Calculated properties

An I atom (bonded to Al; one of 3 alike) of gaseous aluminium triiodide (AlI3) (free molecule) was studied in RPBE ΔSCF on r2SCAN+rVV10 geometries (remark: its lab check passed, but lacked some of these elements), where its iodine 3d5/2 ionisation energy referred to the vacuum level and calibrated against one measured line equals 626.48 eV and its I 3d5/2 core-electron binding energy shift (ΔCEBE) relative to I bound to H in an isolated HI molecule equals -1.08 eV.

Within PBEsol on r2SCAN geometries, vacancy-assisted Ni migration in MoN [Pnma] (Mo-site substitution plus Mo vacancy, b < c < a cell convention, element-rich limits at the elemental phases or spontaneous vacancy onset, ignoring other compounds) (remark: the same calculation in r2SCAN missed its lab check; the perfect host can distort, which makes this less sure; diffusion in real samples may be far faster) is found to have a Q with thermal equilibrium vacancies (Mo-rich limit) of 3.26 eV and a Q with thermal equilibrium vacancies (N-rich limit) of 2.19 eV.